Relaxed structures from a DFT study of Ti at the coincidence interface of Ir(111) with two sheets of graphene

They can include metastable forms and reference structures, such as a clean host or a free molecule. Learned potentials proposed many of the starting structures, and made any amorphous part.

A periodic cell (C64Ir77Ti), relaxed in r2SCAN+rVV10 with the first 45 atoms held:
142
Lattice="9.4881 2.3477 0 -6.7772 7.0431 0 0 0 21.2201" pbc="T T T"
C 3.05 2.923 15.639
C 5.421 3.511 15.639
C 4.066 3.901 15.63
C 3.727 5.27 15.639
C 1.017 0.967 15.684
C 3.389 1.554 15.655
C 5.76 2.142 15.655
C 0.678 2.336 15.676
C -0.678 2.728 15.681
C 8.132 2.728 15.684
C 1.695 3.314 15.655
C -1.017 4.097 15.677
C 7.792 4.097 15.676
C -2.373 4.488 15.678
C 6.437 4.489 15.655
C 1.356 4.683 15.658
C 0 5.075 15.678
C 2.372 5.661 15.655
C -2.712 5.858 15.677
C 6.098 5.858 15.658
C -4.067 6.249 15.681
C 4.743 6.248 15.655
C -0.339 6.445 15.677
C -1.695 6.837 15.678
C 2.033 7.031 15.676
C 0.677 7.423 15.681
C -4.405 7.619 15.676
C 4.404 7.618 15.676
C 3.049 8.009 15.684
C -2.033 8.207 15.658
C 0.338 8.793 15.676
C 2.71 9.379 15.696
Ir -1.356 2.334 19.129
Ir 1.353 2.339 19.13
Ir 4.063 2.337 19.133
Ir 6.775 2.333 19.13
Ir -2.71 4.682 19.129
Ir 0 4.686 19.129
Ir 2.712 4.686 19.133
Ir 5.422 4.681 19.133
Ir -4.069 7.033 19.129
Ir -1.358 7.031 19.129
Ir 1.357 7.033 19.129
Ir 4.069 7.032 19.13
Ir 2.71 9.379 19.128
Ir -0.002 1.553 0.079
Ir 2.707 1.556 0.086
Ir 5.42 1.552 0.086
Ir -1.356 3.902 0.077
Ir 1.354 3.905 0.077
Ir 4.067 3.903 0.087
Ir 6.779 3.9 0.078
Ir -2.715 6.249 0.076
Ir -5.424 6.25 0.08
Ir 0 6.25 0.078
Ir 2.71 6.252 0.079
Ir 5.42 6.251 0.078
Ir 1.355 8.598 0.08
Ir 1.352 0.771 2.282
Ir -2.712 3.121 2.277
Ir -0.002 3.119 2.278
Ir 2.709 3.123 2.28
Ir 5.425 3.118 2.28
Ir 8.135 3.119 2.282
Ir -4.069 5.466 2.281
Ir -1.355 5.467 2.277
Ir 1.354 5.47 2.281
Ir 4.065 5.471 2.281
Ir -2.715 7.812 2.28
Ir 0.002 7.813 2.281
Ir 2.71 7.815 2.29
Ir -1.358 2.332 4.51
Ir 1.349 2.328 4.508
Ir 4.065 2.336 4.506
Ir 6.763 2.344 4.483
Ir -2.715 4.686 4.51
Ir 0.002 4.684 4.51
Ir 2.709 4.669 4.483
Ir 5.415 4.692 4.507
Ir -4.054 7.037 4.484
Ir -1.347 7.031 4.508
Ir 1.358 7.032 4.516
Ir 4.063 7.034 4.516
Ir 2.708 9.375 4.516
Ir -0.001 1.538 6.718
Ir 2.713 1.553 6.695
Ir 5.42 1.554 6.697
Ir -1.356 3.901 6.711
Ir 1.363 3.898 6.696
Ir 4.065 3.898 6.696
Ir 6.77 3.895 6.694
Ir -2.713 6.256 6.696
Ir 0.014 6.256 6.719
Ir 5.408 6.255 6.718
Ir -5.441 6.236 6.755
Ir 2.711 6.27 6.757
Ir 1.374 8.584 6.756
Ir 1.36 0.796 8.87
Ir -2.722 3.133 8.887
Ir -0.005 3.1 8.885
Ir 2.721 3.144 8.876
Ir 5.441 3.1 8.876
Ir 8.143 3.15 8.873
Ir -4.048 5.441 8.876
Ir 4.086 5.447 8.876
Ir -1.338 5.471 8.887
Ir 1.323 5.461 8.877
Ir -2.741 7.805 8.875
Ir -0.029 7.807 8.875
Ti 2.705 7.813 8.958
C 4.749 1.191 12.333
C 4.41 2.56 12.326
C 3.054 2.951 12.326
C -2.028 3.147 12.342
C -3.384 3.538 12.333
C 5.427 3.538 12.327
C 0.343 3.734 12.342
C -1.012 4.125 12.342
C 2.716 4.321 12.324
C 1.36 4.712 12.331
C -3.721 4.909 12.338
C 5.089 4.908 12.325
C 3.733 5.299 12.32
C -1.35 5.495 12.331
C -2.706 5.887 12.34
C 1.022 6.081 12.333
C -0.333 6.473 12.338
C 3.395 6.67 12.337
C 2.039 7.06 12.342
C -3.045 7.256 12.34
C -0.672 7.843 12.338
C 0.006 0.018 12.377
C 2.377 0.605 12.358
C -0.334 1.387 12.375
C -1.689 1.777 12.36
C 7.121 1.778 12.353
C 2.037 1.974 12.351
C 0.682 2.364 12.36
C 6.783 3.147 12.351
C -5.077 5.301 12.351
C -5.416 6.67 12.37
C 1.7 8.431 12.361

A slab (C64Ir77Ti), relaxed in r2SCAN+rVV10 with the first 45 atoms held:
142
Lattice="9.4881 2.3477 0 -6.7772 7.0431 0 0 0 30.78" pbc="T T F"
C 3.389 1.554 9.831
C 5.76 2.142 9.831
C 3.05 2.923 9.815
C 1.695 3.314 9.831
C 5.421 3.511 9.815
C 4.066 3.901 9.806
C 6.437 4.489 9.831
C 1.356 4.683 9.834
C 3.727 5.27 9.815
C 2.372 5.661 9.831
C 6.098 5.858 9.834
C 4.743 6.248 9.831
C -2.033 8.207 9.834
C 1.017 0.967 9.86
C 0.678 2.336 9.852
C -0.678 2.728 9.856
C 8.132 2.728 9.86
C -1.017 4.097 9.853
C 7.792 4.097 9.852
C -2.373 4.488 9.854
C 0 5.075 9.854
C -2.712 5.858 9.853
C -4.067 6.249 9.856
C -0.339 6.445 9.853
C -1.695 6.837 9.854
C 2.033 7.031 9.852
C 0.677 7.423 9.856
C -4.405 7.619 9.852
C 4.404 7.618 9.852
C 3.049 8.009 9.86
C 0.338 8.793 9.852
C 2.71 9.379 9.871
Ir -1.356 2.334 13.305
Ir 1.353 2.339 13.306
Ir 4.063 2.337 13.309
Ir 6.775 2.333 13.306
Ir -2.71 4.682 13.305
Ir 0 4.686 13.305
Ir 2.712 4.686 13.309
Ir 5.422 4.681 13.309
Ir -4.069 7.033 13.305
Ir -1.358 7.031 13.305
Ir 1.357 7.033 13.305
Ir 4.069 7.032 13.306
Ir 2.71 9.379 13.304
C -0.321 1.341 6.484
C 2.051 1.928 6.48
C 0.696 2.32 6.482
C 4.423 2.515 6.476
C 3.068 2.906 6.476
C -2.015 3.102 6.482
C 6.795 3.102 6.48
C 5.44 3.493 6.476
C 0.357 3.689 6.481
C -0.999 4.08 6.483
C 7.812 4.08 6.482
C 2.729 4.276 6.476
C 1.373 4.667 6.48
C -3.709 4.863 6.481
C 5.101 4.863 6.476
C 3.745 5.254 6.476
C -1.337 5.45 6.483
C -2.693 5.841 6.483
C 6.117 5.841 6.48
C 1.035 6.037 6.481
C -0.321 6.428 6.483
C -5.404 6.624 6.484
C 3.407 6.624 6.48
C 2.051 7.015 6.482
C -3.032 7.211 6.481
C -4.387 7.602 6.482
C 4.423 7.602 6.482
C -0.66 7.798 6.481
C -2.015 8.189 6.48
C 1.712 8.385 6.484
C 0.357 8.776 6.482
C 2.729 9.363 6.484
Ir 0.001 1.556 15.473
Ir 2.71 1.555 15.477
Ir 5.421 1.554 15.477
Ir -1.355 3.902 15.478
Ir 1.354 3.901 15.474
Ir 4.067 3.901 15.478
Ir 6.777 3.903 15.474
Ir -2.709 6.25 15.473
Ir 2.711 6.25 15.48
Ir 5.424 6.248 15.473
Ir -5.421 6.251 15.48
Ir -0.002 6.25 15.472
Ir 1.355 8.599 15.48
Ir 1.354 0.777 17.68
Ir -2.707 3.122 17.679
Ir -0.003 3.124 17.679
Ir 2.708 3.122 17.679
Ir 5.424 3.123 17.679
Ir 8.134 3.11 17.666
Ir -4.076 5.473 17.665
Ir -1.356 5.465 17.679
Ir 1.364 5.475 17.665
Ir 4.07 5.468 17.679
Ir -2.711 7.814 17.678
Ir -0.003 7.814 17.679
Ir 2.711 7.817 17.68
Ir -1.356 2.344 19.904
Ir 1.345 2.343 19.908
Ir 4.067 2.337 19.908
Ir 6.778 2.337 19.91
Ir -2.702 4.682 19.905
Ir -0.005 4.68 19.905
Ir 2.712 4.685 19.91
Ir 5.433 4.692 19.908
Ir -4.065 7.032 19.91
Ir -1.354 7.02 19.907
Ir 1.355 7.036 19.907
Ir 4.066 7.029 19.907
Ir 2.716 9.38 19.907
Ir 5.414 1.529 22.102
Ir -0.021 1.57 22.107
Ir 2.693 1.576 22.103
Ir 1.331 3.896 22.109
Ir 4.095 3.909 22.103
Ir 6.784 3.93 22.109
Ir -5.406 6.231 22.102
Ir -2.691 6.233 22.109
Ir 0 6.225 22.107
Ir 2.687 6.249 22.101
Ir 5.446 6.264 22.107
Ir 1.367 8.622 22.102
Ti -1.354 3.904 22.177
Ir 1.365 0.764 24.258
Ir -2.691 3.139 24.284
Ir -0.022 3.13 24.284
Ir 2.73 3.127 24.264
Ir 5.418 3.104 24.263
Ir 8.133 3.138 24.275
Ir -1.35 5.446 24.284
Ir -4.05 5.463 24.275
Ir 1.344 5.461 24.275
Ir 4.055 5.468 24.257
Ir -2.722 7.831 24.263
Ir 0.008 7.829 24.258
Ir 2.712 7.817 24.259

A slab (C64Ir77Ti), relaxed in r2SCAN+rVV10 with the first 45 atoms held:
142
Lattice="9.4881 2.3477 0 -6.7772 7.0431 0 0 0 30.78" pbc="T T F"
C 3.389 1.554 9.831
C 5.76 2.142 9.831
C 3.05 2.923 9.815
C 1.695 3.314 9.831
C 5.421 3.511 9.815
C 4.066 3.901 9.806
C 6.437 4.489 9.831
C 1.356 4.683 9.834
C 3.727 5.27 9.815
C 2.372 5.661 9.831
C 6.098 5.858 9.834
C 4.743 6.248 9.831
C -2.033 8.207 9.834
C 1.017 0.967 9.86
C 0.678 2.336 9.852
C -0.678 2.728 9.856
C 8.132 2.728 9.86
C -1.017 4.097 9.853
C 7.792 4.097 9.852
C -2.373 4.488 9.854
C 0 5.075 9.854
C -2.712 5.858 9.853
C -4.067 6.249 9.856
C -0.339 6.445 9.853
C -1.695 6.837 9.854
C 2.033 7.031 9.852
C 0.677 7.423 9.856
C -4.405 7.619 9.852
C 4.404 7.618 9.852
C 3.049 8.009 9.86
C 0.338 8.793 9.852
C 2.71 9.379 9.871
Ir -1.356 2.334 13.305
Ir 1.353 2.339 13.306
Ir 4.063 2.337 13.309
Ir 6.775 2.333 13.306
Ir -2.71 4.682 13.305
Ir 0 4.686 13.305
Ir 2.712 4.686 13.309
Ir 5.422 4.681 13.309
Ir -4.069 7.033 13.305
Ir -1.358 7.031 13.305
Ir 1.357 7.033 13.305
Ir 4.069 7.032 13.306
Ir 2.71 9.379 13.304
C -0.309 1.34 6.486
C -1.665 1.731 6.484
C 2.063 1.927 6.482
C 0.707 2.318 6.484
C 4.435 2.514 6.478
C 3.08 2.905 6.479
C -2.003 3.101 6.484
C 6.807 3.101 6.482
C -3.359 3.492 6.482
C 5.452 3.492 6.479
C 0.369 3.688 6.484
C -0.987 4.079 6.485
C 2.741 4.275 6.478
C 1.385 4.666 6.482
C -3.698 4.862 6.483
C 5.113 4.862 6.478
C -5.053 5.253 6.484
C 3.757 5.253 6.478
C -1.326 5.448 6.485
C -2.681 5.84 6.485
C 1.046 6.035 6.483
C -0.309 6.427 6.485
C -5.392 6.622 6.486
C 3.418 6.622 6.482
C -6.748 7.013 6.487
C 2.063 7.013 6.484
C -3.02 7.209 6.483
C -4.376 7.6 6.484
C -0.648 7.796 6.484
C -2.003 8.187 6.482
C 1.724 8.383 6.486
C 0.369 8.774 6.484
Ir 0 1.554 15.476
Ir 2.71 1.555 15.475
Ir 5.422 1.554 15.474
Ir -1.354 3.901 15.475
Ir 1.355 3.902 15.476
Ir 4.065 3.901 15.475
Ir 6.779 3.901 15.475
Ir -2.71 6.249 15.473
Ir 0 6.249 15.474
Ir 5.421 6.248 15.481
Ir -5.42 6.25 15.482
Ir 2.71 6.253 15.482
Ir 1.356 8.6 15.474
Ir 1.356 0.776 17.679
Ir -2.708 3.119 17.677
Ir 0 3.121 17.687
Ir 2.709 3.119 17.678
Ir 5.423 3.12 17.675
Ir 8.132 3.123 17.678
Ir -4.062 5.467 17.677
Ir -1.353 5.468 17.677
Ir 1.353 5.467 17.678
Ir 4.063 5.466 17.677
Ir -2.711 7.817 17.674
Ir -0.001 7.815 17.675
Ir 2.71 7.82 17.677
Ir -1.351 2.337 19.912
Ir 1.354 2.339 19.913
Ir 4.065 2.339 19.907
Ir 6.781 2.337 19.907
Ir -2.722 4.693 19.88
Ir 0 4.681 19.913
Ir 2.725 4.691 19.88
Ir 5.433 4.685 19.904
Ir -4.071 7.041 19.904
Ir -1.356 7.029 19.906
Ir 1.351 7.023 19.905
Ir 4.068 7.032 19.903
Ir 2.711 9.366 19.881
Ir 2.698 1.564 22.119
Ir 5.422 1.555 22.11
Ir 4.065 3.911 22.094
Ir 6.793 3.911 22.119
Ir -5.421 6.249 22.096
Ir -2.716 6.245 22.094
Ir 0 6.235 22.118
Ir 2.713 6.252 22.094
Ir 5.421 6.252 22.095
Ir 1.364 8.596 22.094
Ir 0.001 1.577 22.153
Ir -1.336 3.892 22.153
Ir 1.337 3.892 22.154
Ir 1.379 0.755 24.274
Ir -2.736 3.112 24.273
Ir 2.73 3.098 24.275
Ir 5.441 3.124 24.282
Ir 8.102 3.117 24.274
Ir -4.045 5.447 24.272
Ir -1.343 5.499 24.274
Ir 1.362 5.497 24.273
Ir 4.039 5.463 24.271
Ir -2.722 7.832 24.283
Ir -0.005 7.799 24.283
Ir 2.721 7.846 24.271
Ti 0.001 3.121 24.356

A slab (C64Ir78Ti), relaxed in r2SCAN+rVV10 with the first 45 atoms held:
143
Lattice="9.4881 2.3477 0 -6.7772 7.0431 0 0 0 30.78" pbc="T T F"
C 3.389 1.554 9.831
C 5.76 2.142 9.831
C 3.05 2.923 9.815
C 1.695 3.314 9.831
C 5.421 3.511 9.815
C 4.066 3.901 9.806
C 6.437 4.489 9.831
C 1.356 4.683 9.834
C 3.727 5.27 9.815
C 2.372 5.661 9.831
C 6.098 5.858 9.834
C 4.743 6.248 9.831
C -2.033 8.207 9.834
C 1.017 0.967 9.86
C 0.678 2.336 9.852
C -0.678 2.728 9.856
C 8.132 2.728 9.86
C -1.017 4.097 9.853
C 7.792 4.097 9.852
C -2.373 4.488 9.854
C 0 5.075 9.854
C -2.712 5.858 9.853
C -4.067 6.249 9.856
C -0.339 6.445 9.853
C -1.695 6.837 9.854
C 2.033 7.031 9.852
C 0.677 7.423 9.856
C -4.405 7.619 9.852
C 4.404 7.618 9.852
C 3.049 8.009 9.86
C 0.338 8.793 9.852
C 2.71 9.379 9.871
Ir -1.356 2.334 13.305
Ir 1.353 2.339 13.306
Ir 4.063 2.337 13.309
Ir 6.775 2.333 13.306
Ir -2.71 4.682 13.305
Ir 0 4.686 13.305
Ir 2.712 4.686 13.309
Ir 5.422 4.681 13.309
Ir -4.069 7.033 13.305
Ir -1.358 7.031 13.305
Ir 1.357 7.033 13.305
Ir 4.069 7.032 13.306
Ir 2.71 9.379 13.304
Ti -4.063 6.249 4.852
C 2.37 0.589 6.508
C -0.339 1.361 6.492
C 2.031 1.968 6.48
C 0.681 2.345 6.484
C 4.412 2.536 6.478
C 3.049 2.931 6.473
C -2.03 3.114 6.489
C 6.781 3.12 6.484
C 5.428 3.51 6.475
C 0.342 3.712 6.48
C -1.01 4.098 6.492
C 7.797 4.096 6.484
C 2.711 4.298 6.471
C 1.358 4.688 6.479
C -3.72 4.87 6.518
C 5.09 4.876 6.479
C 3.727 5.271 6.48
C -1.338 5.464 6.516
C 6.108 5.839 6.489
C 1.019 6.055 6.493
C -0.331 6.447 6.509
C 3.38 6.631 6.506
C 2.032 7.031 6.507
C -0.67 7.82 6.507
C -2.019 8.219 6.506
C 1.693 8.403 6.511
C 0.342 8.795 6.496
C 2.7 9.386 6.518
C -2.692 5.861 6.585
C -5.434 6.642 6.585
C -3.032 7.235 6.566
C 4.394 7.616 6.569
Ir 0 1.554 15.477
Ir 2.71 1.554 15.477
Ir 5.422 1.554 15.477
Ir -1.355 3.902 15.476
Ir 1.355 3.902 15.477
Ir 4.067 3.902 15.478
Ir 6.778 3.902 15.477
Ir -2.711 6.25 15.476
Ir -5.422 6.25 15.477
Ir 0 6.251 15.476
Ir 2.711 6.251 15.477
Ir 5.422 6.25 15.477
Ir 1.356 8.598 15.477
Ir 1.355 0.773 17.679
Ir -2.711 3.121 17.678
Ir 0 3.121 17.678
Ir 2.711 3.121 17.678
Ir 5.422 3.121 17.678
Ir 8.133 3.121 17.679
Ir -4.066 5.469 17.678
Ir -1.356 5.469 17.677
Ir 1.355 5.469 17.678
Ir 4.066 5.469 17.678
Ir -2.711 7.816 17.678
Ir 0 7.816 17.678
Ir 2.711 7.816 17.679
Ir -1.354 2.337 19.904
Ir 1.357 2.337 19.904
Ir 4.068 2.336 19.904
Ir 6.779 2.336 19.904
Ir -2.709 4.684 19.904
Ir 0.001 4.684 19.904
Ir 2.712 4.684 19.904
Ir 5.423 4.684 19.904
Ir -4.065 7.032 19.904
Ir -1.354 7.032 19.904
Ir 1.357 7.032 19.904
Ir 4.068 7.032 19.904
Ir 2.712 9.38 19.905
Ir 0.001 1.555 22.108
Ir 2.712 1.555 22.108
Ir 5.423 1.555 22.108
Ir -1.355 3.903 22.108
Ir 1.356 3.903 22.108
Ir 4.067 3.903 22.108
Ir 6.778 3.903 22.108
Ir -5.421 6.25 22.108
Ir -2.71 6.25 22.108
Ir 0.001 6.25 22.108
Ir 2.712 6.25 22.108
Ir 5.423 6.25 22.108
Ir 1.356 8.598 22.108
Ir 1.357 0.774 24.276
Ir -2.709 3.121 24.276
Ir 0.002 3.122 24.276
Ir 2.713 3.122 24.276
Ir 5.423 3.121 24.276
Ir 8.134 3.121 24.276
Ir -4.065 5.469 24.276
Ir -1.354 5.469 24.276
Ir 1.357 5.469 24.276
Ir 4.068 5.469 24.276
Ir -2.709 7.817 24.276
Ir 0.002 7.817 24.276
Ir 2.713 7.817 24.276

A slab (C64Ir78), relaxed in r2SCAN+rVV10 with the first 45 atoms held:
142
Lattice="9.4881 2.3477 0 -6.7772 7.0431 0 0 0 30.78" pbc="T T F"
C 3.389 1.554 9.831
C 5.76 2.142 9.831
C 3.05 2.923 9.815
C 1.695 3.314 9.831
C 5.421 3.511 9.815
C 4.066 3.901 9.806
C 6.437 4.489 9.831
C 1.356 4.683 9.834
C 3.727 5.27 9.815
C 2.372 5.661 9.831
C 6.098 5.858 9.834
C 4.743 6.248 9.831
C -2.033 8.207 9.834
C 1.017 0.967 9.86
C 0.678 2.336 9.852
C -0.678 2.728 9.856
C 8.132 2.728 9.86
C -1.017 4.097 9.853
C 7.792 4.097 9.852
C -2.373 4.488 9.854
C 0 5.075 9.854
C -2.712 5.858 9.853
C -4.067 6.249 9.856
C -0.339 6.445 9.853
C -1.695 6.837 9.854
C 2.033 7.031 9.852
C 0.677 7.423 9.856
C -4.405 7.619 9.852
C 4.404 7.618 9.852
C 3.049 8.009 9.86
C 0.338 8.793 9.852
C 2.71 9.379 9.871
Ir -1.356 2.334 13.305
Ir 1.353 2.339 13.306
Ir 4.063 2.337 13.309
Ir 6.775 2.333 13.306
Ir -2.71 4.682 13.305
Ir 0 4.686 13.305
Ir 2.712 4.686 13.309
Ir 5.422 4.681 13.309
Ir -4.069 7.033 13.305
Ir -1.358 7.031 13.305
Ir 1.357 7.033 13.305
Ir 4.069 7.032 13.306
Ir 2.71 9.379 13.304
C -0.326 1.355 6.486
C -1.681 1.746 6.484
C 2.046 1.942 6.482
C 0.691 2.333 6.484
C 4.418 2.529 6.478
C 3.063 2.92 6.478
C -2.02 3.116 6.483
C 6.79 3.116 6.482
C -3.376 3.507 6.481
C 5.435 3.507 6.478
C 0.352 3.703 6.483
C -1.004 4.094 6.485
C 2.724 4.29 6.478
C 1.368 4.681 6.481
C -3.715 4.877 6.483
C 5.096 4.877 6.478
C -5.07 5.268 6.484
C 3.74 5.268 6.478
C -1.343 5.464 6.485
C -2.698 5.855 6.485
C 1.029 6.051 6.483
C -0.326 6.442 6.485
C -5.409 6.638 6.486
C 3.401 6.637 6.482
C -6.764 7.029 6.486
C 2.046 7.029 6.484
C -3.037 7.224 6.483
C -4.392 7.616 6.484
C -0.665 7.811 6.483
C -2.02 8.203 6.481
C 1.707 8.398 6.486
C 0.352 8.789 6.484
Ir 0 1.554 15.477
Ir 2.71 1.554 15.477
Ir 5.422 1.554 15.476
Ir -1.355 3.902 15.476
Ir 1.355 3.902 15.476
Ir 4.066 3.902 15.478
Ir 6.778 3.902 15.477
Ir -2.711 6.25 15.475
Ir -5.422 6.25 15.477
Ir 0 6.251 15.475
Ir 2.711 6.251 15.477
Ir 5.422 6.25 15.476
Ir 1.356 8.598 15.477
Ir 1.355 0.773 17.679
Ir -2.711 3.121 17.678
Ir -0.001 3.121 17.678
Ir 2.71 3.121 17.678
Ir 5.422 3.121 17.678
Ir 8.132 3.121 17.679
Ir -4.067 5.469 17.678
Ir -1.356 5.469 17.677
Ir 1.355 5.469 17.678
Ir 4.066 5.469 17.678
Ir -2.711 7.816 17.678
Ir 0 7.816 17.678
Ir 2.711 7.816 17.679
Ir -1.354 2.337 19.904
Ir 1.357 2.337 19.904
Ir 4.067 2.337 19.904
Ir 6.779 2.336 19.904
Ir -2.71 4.684 19.904
Ir 0.001 4.684 19.904
Ir 2.712 4.684 19.904
Ir 5.423 4.684 19.904
Ir -4.065 7.032 19.904
Ir -1.354 7.032 19.904
Ir 1.357 7.032 19.904
Ir 4.068 7.032 19.904
Ir 2.712 9.38 19.904
Ir 0.001 1.555 22.108
Ir 2.712 1.555 22.107
Ir 5.423 1.555 22.107
Ir -1.355 3.903 22.107
Ir 1.356 3.903 22.107
Ir 4.067 3.903 22.107
Ir 6.778 3.903 22.107
Ir -5.421 6.251 22.108
Ir -2.71 6.25 22.107
Ir 0.001 6.25 22.107
Ir 2.712 6.25 22.107
Ir 5.423 6.251 22.107
Ir 1.356 8.598 22.108
Ir 1.357 0.774 24.275
Ir -2.709 3.122 24.275
Ir 0.001 3.122 24.275
Ir 2.713 3.122 24.275
Ir 5.423 3.121 24.275
Ir 8.134 3.121 24.275
Ir -4.065 5.469 24.275
Ir -1.354 5.469 24.275
Ir 1.357 5.469 24.275
Ir 4.068 5.469 24.275
Ir -2.709 7.817 24.275
Ir 0.002 7.817 24.275
Ir 2.713 7.817 24.275

A slab (C64Ir78Ti, net moment 3.4 μB), relaxed in r2SCAN+rVV10 with the first 45 atoms held:
143
Lattice="9.4881 2.3477 0 -6.7772 7.0431 0 0 0 30.78" pbc="T T F"
C 3.389 1.554 9.831
C 5.76 2.142 9.831
C 3.05 2.923 9.815
C 1.695 3.314 9.831
C 5.421 3.511 9.815
C 4.066 3.901 9.806
C 6.437 4.489 9.831
C 1.356 4.683 9.834
C 3.727 5.27 9.815
C 2.372 5.661 9.831
C 6.098 5.858 9.834
C 4.743 6.248 9.831
C -2.033 8.207 9.834
C 1.017 0.967 9.86
C 0.678 2.336 9.852
C -0.678 2.728 9.856
C 8.132 2.728 9.86
C -1.017 4.097 9.853
C 7.792 4.097 9.852
C -2.373 4.488 9.854
C 0 5.075 9.854
C -2.712 5.858 9.853
C -4.067 6.249 9.856
C -0.339 6.445 9.853
C -1.695 6.837 9.854
C 2.033 7.031 9.852
C 0.677 7.423 9.856
C -4.405 7.619 9.852
C 4.404 7.618 9.852
C 3.049 8.009 9.86
C 0.338 8.793 9.852
C 2.71 9.379 9.871
Ir -1.356 2.334 13.305
Ir 1.353 2.339 13.306
Ir 4.063 2.337 13.309
Ir 6.775 2.333 13.306
Ir -2.71 4.682 13.305
Ir 0 4.686 13.305
Ir 2.712 4.686 13.309
Ir 5.422 4.681 13.309
Ir -4.069 7.033 13.305
Ir -1.358 7.031 13.305
Ir 1.357 7.033 13.305
Ir 4.069 7.032 13.306
Ir 2.71 9.379 13.304
Ti -4.072 6.26 4.634
C 2.365 0.595 6.519
C 4.748 1.182 6.498
C -0.347 1.369 6.499
C 7.11 1.761 6.495
C 2.025 1.968 6.496
C 0.672 2.35 6.497
C 9.47 2.351 6.503
C 4.402 2.544 6.491
C 3.043 2.937 6.491
C -2.038 3.126 6.497
C 6.772 3.129 6.492
C 5.418 3.52 6.489
C 0.334 3.717 6.492
C -1.019 4.107 6.497
C 7.787 4.107 6.495
C 2.704 4.304 6.487
C 1.35 4.695 6.489
C -3.731 4.881 6.52
C 5.079 4.887 6.491
C 3.72 5.28 6.49
C -1.348 5.473 6.499
C -2.708 5.866 6.52
C 6.097 5.856 6.498
C 1.011 6.063 6.492
C -0.341 6.454 6.497
C 3.374 6.642 6.496
C -5.436 6.653 6.522
C 2.026 7.04 6.497
C -3.049 7.244 6.52
C 4.394 7.623 6.519
C -0.681 7.827 6.497
C 1.686 8.413 6.499
Ir 0 1.554 15.477
Ir 2.71 1.554 15.477
Ir 5.422 1.554 15.477
Ir -1.355 3.902 15.476
Ir 1.355 3.902 15.477
Ir 4.067 3.902 15.478
Ir 6.778 3.902 15.477
Ir -2.711 6.25 15.476
Ir -5.422 6.25 15.477
Ir 0 6.251 15.476
Ir 2.711 6.251 15.477
Ir 5.422 6.25 15.477
Ir 1.356 8.598 15.477
Ir 1.355 0.773 17.679
Ir -2.711 3.121 17.678
Ir 0 3.121 17.678
Ir 2.711 3.121 17.679
Ir 5.422 3.121 17.679
Ir 8.133 3.121 17.679
Ir -4.066 5.469 17.678
Ir -1.356 5.469 17.678
Ir 1.355 5.469 17.678
Ir 4.066 5.469 17.679
Ir -2.711 7.816 17.678
Ir 0 7.816 17.678
Ir 2.711 7.816 17.679
Ir -1.354 2.336 19.904
Ir 1.357 2.337 19.905
Ir 4.068 2.336 19.904
Ir 6.779 2.336 19.904
Ir -2.709 4.684 19.904
Ir 0.001 4.684 19.904
Ir 2.712 4.684 19.904
Ir 5.423 4.684 19.904
Ir -4.065 7.032 19.904
Ir -1.354 7.032 19.904
Ir 1.357 7.032 19.904
Ir 4.068 7.032 19.904
Ir 2.712 9.38 19.905
Ir 0.001 1.555 22.108
Ir 2.712 1.555 22.108
Ir 5.423 1.555 22.108
Ir -1.355 3.903 22.108
Ir 1.356 3.903 22.108
Ir 4.067 3.903 22.108
Ir 6.778 3.903 22.108
Ir -5.421 6.25 22.108
Ir -2.71 6.25 22.108
Ir 0.001 6.25 22.108
Ir 2.712 6.25 22.108
Ir 5.423 6.25 22.108
Ir 1.356 8.598 22.108
Ir 1.357 0.774 24.276
Ir -2.709 3.121 24.276
Ir 0.002 3.122 24.276
Ir 2.713 3.122 24.276
Ir 5.423 3.121 24.276
Ir 8.134 3.121 24.276
Ir -4.065 5.469 24.276
Ir -1.354 5.469 24.276
Ir 1.357 5.469 24.276
Ir 4.068 5.469 24.276
Ir -2.709 7.817 24.276
Ir 0.002 7.817 24.276
Ir 2.713 7.817 24.276
